Computed values

Task: estimate the GGA-PBE result for CuBiTe2 (space group No. 160) (at a pressure of 4 GPa).
Answer: near-Fermi-level density of states (DOS, window half-width ≈ 0.2 eV) 0.529 states/eV per atom and mean Fermi velocity ⟨vF⟩ 6.685 10⁵ m/s

Task: estimate the GGA-PBE result for a sheet of TiSSe (on the lattice of HfSSe) (remark: doubtful).
Answer: conduction band minimum below the vacuum level 5.35 eV

Task: estimate the PBE+D2 result for Fe3Ni5 (space group No. 25).
Answer: near-Fermi-level density of states (DOS, window half-width ≈ 0.2 eV) 0.992 states/eV per atom, spin polarization near the Fermi level -66.18 % and maximum atom-resolved spin moment 2.728 μB

Q: What does GGA-PBE give for ordered Hg0.5Zn0.5Se0.5Te0.5 (space group No. 156)?
A: The volume per atom is 29.5 Å^3/atom.

Q: What does GGA-PBEsol give for YSc2InN4 (space group No. 139) (under uniaxial strain of -2.4% in the [110] direction)?
A: The computed minimum direct band gap is 0.539 eV.

Task: estimate the HSE06@PBE result for Mg3Be3Zn2S8 (space group No. 12) (at a pressure of 2 GPa).
Answer: computed bandgap 1.98 eV

Q: What does GGA-PBEsol give for Fe2ZrSi2 (space group No. 139) (under biaxial strain of +2.4% in the (001) plane)?
A: The a is 3.899 Å, the lattice parameter c is 9.090 Å, the D_calc is 6.228 g/cm³, the average distance from each atom to its closest neighbor is 2.384 Å, the shortest bond length from Fe to its first coordination sphere is 2.232 Å and the longest Fe–X distance (X = first-shell neighbor) is 2.232 Å.

Task: estimate the GGA-PBE result for DyNi2Sb2 (space group No. 129).
Answer: a 4.398 Å and lattice parameter c 10.05 Å

Task: estimate the GGA-PBE result for PdNiGeSi (space group No. 6) (under biaxial strain of +3% in the (001) plane).
Answer: computed bandgap 0.00 eV

Q: What does PBE+D3(BJ) give for Al2B4N5As (space group P3m1) (on the lattice of Al2B4N5P)?
A: The average distance from each atom to its closest neighbor is 1.675 Å and the average distance from the As site to its 6 nearest neighbors is 2.566 Å.

Q: What does PET-OMat-S (machine-learned potential) give for B20 RuSi?
A: The lowest zone-center optical phonon frequency (negative if imaginary) is 131.0 cm^-1.

Task: estimate the rev-vdW-DF2 result for WVSe2Te2 (space group No. 156).
Answer: D_calc 7.879 g/cm³, average distance from each atom to its closest neighbor 2.588 Å, a 3.433 Å, lattice parameter c 26.76 Å and average distance from the V site to its 6 nearest neighbors 2.595 Å